Simulation summary

Task: estimate the rev-vdW-DF2 result for the V_Mg[0] defect in MgCu6Si2 (P4/mmm) (36-site supercell).
Answer: D(E) averaged from about 0.4 eV below to about 0.4 eV above E_F 0.304 states/eV per atom

Task: estimate the HSE06 result for the Ir_Mg defect in spinel Mg2VO4 (1/8 substitution).
Answer: D(E) averaged from about 0.4 eV below to about 0.4 eV above E_F 0.066 states/eV per atom, spin polarization around the Fermi energy 100 %, net magnetic moment of the simulation cell (spin only) 5 Bohr magnetons and largest single-site spin moment (m_max) 1.267 Bohr magnetons

Q: What does PBEsol give for the v_Se[0] defect (next to 1 Ga and 3 Mn) in Mn3GaVSe8 (R3m) (26-site supercell) (remark: doubtful)?
A: The D(E) averaged from about 0.4 eV below to about 0.4 eV above E_F is 0.540 states/eV per atom, the spin polarization around the Fermi energy is -17.31 %, the net magnetic moment of the simulation cell (spin only) is 13.98 Bohr magnetons and the largest single-site spin moment (m_max) is 2.773 Bohr magnetons.

Q: What does optB88-vdW give for the V_P[0] defect in LaPdGeP (P4/nmm) (32-site supercell)?
A: The D(E) averaged from about 0.4 eV below to about 0.4 eV above E_F is 0.509 states/eV per atom.

Q: What does rev-vdW-DF2 give for the Ir_In[0] defect in Sr2Ir2InSi (P4mm) (24-site supercell) (remark: doubtful: the average over energy may be far from the value at the Fermi level itself, and can even change the other way)?
A: The D(E) averaged from about 0.4 eV below to about 0.4 eV above E_F is 0.446 states/eV per atom.

Q: What does HSE03 give for the Ga_Sn defect (next to 6 S) in WSnS3Se (Pmm2) (with 12.5% gallium)?
A: The D(E) averaged from about 0.4 eV below to about 0.4 eV above E_F is 0.307 states/eV per atom.

Task: estimate the r2SCAN+SOC result for the Mg_Cu[0] defect (14-fold site) in Mg5RhCu4 (P4/mmm) (40-site supercell).
Answer: D(E) averaged from about 0.4 eV below to about 0.4 eV above E_F 0.294 states/eV per atom

Task: estimate the r²SCAN result for the Pt_Ga defect in MAX-phase Ti2GaC (1/8 substitution).
Answer: D(E) averaged from about 0.4 eV below to about 0.4 eV above E_F 0.456 states/eV per atom

Task: estimate the r2SCAN+rVV10 result for the Sb_Ge defect in CaGe2P2 (R-3m) (1/14 substitution).
Answer: D(E) averaged from about 0.4 eV below to about 0.4 eV above E_F 0.184 states/eV per atom

Task: estimate the r²SCAN result for Co13Au2Ni12 (I4/mmm) (long dopant–dopant distance).
Answer: D(E) averaged from about 0.4 eV below to about 0.4 eV above E_F 0.860 states/eV per atom, spin polarization around the Fermi energy -68.65 %, net magnetic moment of the simulation cell (spin only) 32.52 Bohr magnetons, largest single-site spin moment (m_max) 1.990 Bohr magnetons and energy change ΔE on forming the pair from isolated defects -0.259 eV

Task: estimate the r2SCAN+rVV10 result for CaAuAl2 (Cmcm).
Answer: D(E) averaged from about 0.4 eV below to about 0.4 eV above E_F 0.299 states/eV per atom

Q: What does PBEsol give for the Cu_Co defect in Mg2RuCoSb2 (C2/c) (1/4 substitution)?
A: The D(E) averaged from about 0.4 eV below to about 0.4 eV above E_F is 0.574 states/eV per atom, the spin polarization around the Fermi energy is -0.09 %, the net magnetic moment of the simulation cell (spin only) is 0.222 Bohr magnetons and the largest single-site spin moment (m_max) is 0.123 Bohr magnetons.

Q: What does PBEsol give for ScRuPtSn (I-4m2)?
A: The D(E) averaged from about 0.4 eV below to about 0.4 eV above E_F is 0.295 states/eV per atom.

Task: estimate the LDA result for the Mg_In[0] defect in Mg9In4 (I4/m) (39-site supercell).
Answer: D(E) averaged from about 0.4 eV below to about 0.4 eV above E_F 0.390 states/eV per atom

Task: estimate the HSE06 result for Sn4S5 (I4/m).
Answer: D(E) averaged from about 0.4 eV below to about 0.4 eV above E_F 0.329 states/eV per atom

Q: What does LDA give for Zr2PtGe2 (C2/m)?
A: The D(E) averaged from about 0.4 eV below to about 0.4 eV above E_F is 0.483 states/eV per atom.

Task: estimate the HSEsol result for the V_Pd[0] defect (5-fold site) in Y2Pd3RhGe4 (P-4m2) (40-site supercell).
Answer: D(E) averaged from about 0.4 eV below to about 0.4 eV above E_F 0.386 states/eV per atom

Q: What does r²SCAN give for the V_N[0] defect (site 1 of 5) in Hf5TiCN5 (Pm) (24-site supercell)?
A: The D(E) averaged from about 0.4 eV below to about 0.4 eV above E_F is 0.317 states/eV per atom.

Q: What does HISS give for the In_Ta[0] defect in TaFe4In (F-43m) (24-site supercell)?
A: The D(E) averaged from about 0.4 eV below to about 0.4 eV above E_F is 0.429 states/eV per atom, the spin polarization around the Fermi energy is -40.19 %, the net magnetic moment of the simulation cell (spin only) is 40.47 Bohr magnetons and the largest single-site spin moment (m_max) is 3.010 Bohr magnetons.

Q: What does HSE06 give for the V_Mo[0] defect (next to 10 Si) in W2Mo2GeSi7 (P4mm) (48-site supercell)?
A: The D(E) averaged from about 0.4 eV below to about 0.4 eV above E_F is 0.095 states/eV per atom.

Task: estimate the r2SCAN+SOC result for Sc2PdPt8Bi (Cm) (closely spaced dopants).
Answer: D(E) averaged from about 0.4 eV below to about 0.4 eV above E_F 0.488 states/eV per atom

Q: What does AM05 give for VIrCoGa (F-43m)?
A: The D(E) averaged from about 0.4 eV below to about 0.4 eV above E_F is 0.672 states/eV per atom, the spin polarization around the Fermi energy is 62.03 % and the largest single-site spin moment (m_max) is 1.321 Bohr magnetons.

Q: What does r²SCAN give for the V_Pt[0] defect (site 1 of 3) in Sr2Pt4Zn3Ga (P-4m2) (30-site supercell)?
A: The D(E) averaged from about 0.4 eV below to about 0.4 eV above E_F is 0.348 states/eV per atom.

Q: What does r2SCAN+SOC give for the Li_Zn defect in La2Rh3ZnP4 (P-4m2) (1/4 substitution)?
A: The D(E) averaged from about 0.4 eV below to about 0.4 eV above E_F is 0.375 states/eV per atom.

Task: estimate the r²SCAN result for a neutral Pd vacancy (site 2 of 2) in Ti4VPd3 (P4/mmm) (32-atom cell).
Answer: D(E) averaged from about 0.4 eV below to about 0.4 eV above E_F 1.109 states/eV per atom

Q: What does PBEsol give for a neutral Sb vacancy in In7As5Sb2 (Immm) (28-atom cell)?
A: The D(E) averaged from about 0.4 eV below to about 0.4 eV above E_F is 0.448 states/eV per atom.

Q: What does WC give for Sc14HfTi (Amm2)?
A: The D(E) averaged from about 0.4 eV below to about 0.4 eV above E_F is 1.659 states/eV per atom.

Task: estimate the r2SCAN+SOC result for La4Bi2AsN2 (C2/m).
Answer: D(E) averaged from about 0.4 eV below to about 0.4 eV above E_F 0.250 states/eV per atom

Q: What does HSE06 give for Mo substituting for W in Nb6WRh (Pm-3) (1 in 4)?
A: The D(E) averaged from about 0.4 eV below to about 0.4 eV above E_F is 0.744 states/eV per atom.

Task: estimate the r²SCAN result for the La_Lu defect in Lu3TlC (Pm-3m) (1/24 substitution).
Answer: D(E) averaged from about 0.4 eV below to about 0.4 eV above E_F 0.176 states/eV per atom

Task: estimate the PBEsol result for Ti5ZnAl2 (C2/m) (remark: doubtful: it relaxed to a cell whose proportions differ from the given one's by over 8%).
Answer: D(E) averaged from about 0.4 eV below to about 0.4 eV above E_F 0.970 states/eV per atom

Task: estimate the r²SCAN result for Ag substituting for Hg in Rb2NaHgF6 (Fm-3m) (1 in 4) (remark: doubtful: the average over energy may be far from the value at the Fermi level itself, and can even change the other way).
Answer: D(E) averaged from about 0.4 eV below to about 0.4 eV above E_F 0.498 states/eV per atom